DFT results

compound, case, method, remark, result
amorphous InGaZnO4 generated with a cooling rate of 270 K/ps, "Zn atom (bonded to 4 O; 3.01 Å from the defect) at interstitial H (charge -1; as H on metal; nearest metals Zn at 1.6 Å, In at 1.8 Å, Ga at 2.5 Å, Zn at 3.0 Å and In at 3.2 Å)", r2SCAN meta-GGA, "not checked against measurements; a learned potential made the glass; usually not the lowest form at this charge; without the cell's charged background, about 0.2 eV higher per unit of positive charge; with the core hole its sign may differ", initial-state Zn 1s binding-energy shift (relative to its element's mean in the defect-free film) -0.21 eV; initial-state Zn 1s binding-energy shift (relative to the same atom without the defect) -0.09 eV
the gas-phase ion-pair formation e⁻ + CH3CF2CH3 → CH3CFCH3⁺ + F⁻ + e⁻, "parent molecule: 2,2-difluoropropane", B2GP-PLYP-D3(BJ)//ωB97X-D3(BJ), not checked against measurements, thermochemical threshold energy at 0 K 8.84 eV
gaseous ZrCl2(OiPr)⁻, anion of: dichloro(isopropoxo)zirconium, ωB97M-V//ωB97X-D3(BJ), -, ground-state spin multiplicity 1
dissociation of SiH3N(C(CH3)(NCH3))(CH3)* into SiH2N(C(CH3)(NCH3))(CH3)* and H* on Si-terminated CoSi2(111), -, harmonic transition-state theory on RPBE//rev-vdW-DF2, "the saddle is mainly another motion than the bond's breaking; the reactant is unbound in this method, so this means little", log10 of the forward rate constant in s⁻¹ (200 °C) 6.8; log10 of the forward rate constant in s⁻¹ (300 °C) 7.7; log10 of the forward rate constant in s⁻¹ (400 °C) 8.4